monoclinic KTO (space group C2/m), neutral O vacancy (V(O)) (site 2 of 3), calculated in a cell of 30 atoms by GAM => net spin magnetic moment per cell 0.000 μB, maximum local spin moment 0.475 μB
Sn2Si5C (space group Pm) by PET-OMat-S (machine-learned potential) => volume per atom 20.9 Å3/atom
cubic plutonium monosulfide (space group Fm-3m) by PBEsol => electronic DOS in a window of about ±0.4 eV centered on the Fermi energy 2.780 states/eV per atom, spin polarization near E_F 87.99 %, maximum local spin moment 4.819 μB
monoclinic GaInTe3 (space group P2_1/c), (001) slab, film 5.5 angstroms in thickness by r2SCAN => surface energy 0.16 J m⁻²